First-principles data

According to TASK, FrLiHgS2 (I-4m2) has a calculated E_gap of 2.2 eV.

According to r2SCAN, AgB2CuS2Se2 (No. 5) (biaxially strained by +0.8% in the (010) plane) has an ε(0) of 10.

According to PET-OMat-S (machine-learned potential), Ga2V2Y (No. 139) (under 20 GPa pressure) has an atomic volume of 15 Å^3/atom.

According to revTPSS, Ir3MoRu3Ti (No. 99) has a formation energy from the elements of -0.3 eV/atom.

At the HSE03 level, GaGeSb (No. 166) shows a calculated E_gap of 0.0 eV.

According to rVV10, In2Te4Zn (No. 160) has an atomic volume of 34 Å^3/atom.

According to HSE06, CaO6PbW (No. 149) has a calculated E_gap of 2.9 eV.

According to r2SCAN, Pb4STe3 (R-3m) has a formation energy from the elements of -0.5 eV/atom.

According to HSE06, epsilon1-Cu3Ge (Pmmn) (+3% biaxial strain in the (010) plane) has a min. optical phonon freq. at Γ (imag. as negative) of 86.31 1/cm.

At the r2SCAN+D4 level, BaZn (Pm-3m) shows a D(E) averaged from about 0.2 eV below to about 0.2 eV above E_F of 0.761 states/eV per atom and a Fermi-surface average of v_F of 6.291 10⁵ m/s.

At the BEEF-vdW level, BaF10La2Sr (No. 5) (remark: doubtful: the cell and its end members may not have kept one structure) shows a ΔE_mix vs. C2/c BaLaF5 and C2/c SrLaF5 of 2.174 meV atom⁻¹.

According to PBEsol, ordered VGe0.5Si1.5 (No. 38) has a bulk modulus B of 175 GPa.

According to rVV10, Po3Se2S4 (P1) (remark: doubtful) has a reciprocal of the direction-averaged inverse hole effective mass of 0.220 m0.

At the N12-SX level, AlBaCuSi2 (No. 119) (+0.8% uniaxial deformation along [001]) shows a calculated E_gap of 0.0 eV.

According to PBEsol, HfTiN2O (I4mm) (+1.6% biaxial strain in the (110) plane) has a min. optical phonon freq. at Γ (imag. as negative) of 171.8 1/cm.

According to r2SCAN, HfMg3Pd4 (No. 123) has a D(E) averaged from about 0.2 eV below to about 0.2 eV above E_F of 0.464 states/eV per atom.

At the PBEsol level, Mg3Se5TeZn3 (No. 156) (remark: doubtful) shows an ε(0) of 9.

According to HSE06, As2Rh3 (No. 115) has a calculated E_gap of 0.0 eV.

According to PBEsol, In2GaSb3 (I-4m2) has a Hill-averaged shear modulus G_H of 22.89 GPa, a VRH-averaged elastic modulus E of 58.74 GPa, an elastic constant C11 of 79.04 GPa, an elastic constant C12 of 21.21 GPa, an elastic constant C13 of 34.76 GPa and an elastic constant C33 of 66.83 GPa.

According to SCAN+rVV10, S4Se2Sn2Zr (No. 8) has a formation energy from the elements of -0.8 eV/atom.

According to r2SCAN, O2Si (No. 33) has a min. optical phonon freq. at Γ (imag. as negative) of 101.2 1/cm, a lattice thermal conductivity at 300 K, averaged over x, y and z of 7.890 W m-1 K-1 and a lattice thermal conductivity (κ_xx + κ_yy + κ_zz)/3 at 300 K with one isotope per element of 7.903 W m-1 K-1. Experimentally, O2Si (amorphous, vitreous silica) has a thermal conductivity of 1.34 W/(m K) (300 K).

At the vdW-DF2 level, N2OSr3Zn (No. 123) shows an atomic volume of 20 Å^3/atom.

At the PET-OMAD-S (machine-learned potential) level, Al2AsSb (Pmn21) (at 1.5 GPa) shows a lattice thermal conductivity at 300 K, averaged over x, y and z of 21.24 W m-1 K-1 and a lattice thermal conductivity (κ_xx + κ_yy + κ_zz)/3 at 300 K with one isotope per element of 21.49 W m-1 K-1.

According to LAK, BrCaHO (No. 186) has an atomic volume of 17 Å^3/atom.

At the r2SCAN+rVV10 level, CoKO2 (No. 129) (remark: not the ground state) shows a calculated E_gap of 0.9 eV.

At the BEEF-vdW level, At6F3LaSc2 (No. 8) shows an atomic volume of 32 Å^3/atom.

At the r2SCAN+D3(BJ)-ATM level, BrOY (No. 166) shows a formation energy from the elements of -3.3 eV/atom.

According to PBEsol, AgF2Li (No. 194) has a calculated E_gap of 1.6 eV.

According to BLYP, Ag2BaS4V (No. 23) has a D(E) averaged from about 0.2 eV below to about 0.2 eV above E_F of 0.447 states/eV per atom, a near-E_F spin polarization of 99.79 % and a maximum spin magnetic moment on a single atom of 1.024 Bohr magnetons.

At the r2SCAN level, YMgB4 (P6/mmm) (2 + 2 superlattice) shows a D(E) averaged from about 0.4 eV below to about 0.4 eV above E_F of 0.276 states/eV per atom.

At the rVV10 level, HfW3S6Te2 (P3m1) shows an elastic constant C33 of 57.72 GPa, an elastic constant C44 of 10.85 GPa and a Poisson's ratio from the Hill-averaged bulk and shear moduli of 0.266.

According to PBEsol, CInMo2 (No. 187) has a ρ_ab (phonon-limited, 300 K) of 25.92 μΩ-cm, a phonon-limited resistivity along the c axis at 300 K of 58.94 μΩ-cm, an electron-phonon coupling parameter of 0.587 and an average distance an electron travels between collisions at 300 K of 3.815 nm.